At the DFT-PBE level, CdSnSi2O7 (C2) shows an electron effective mass of 0.36 m_e.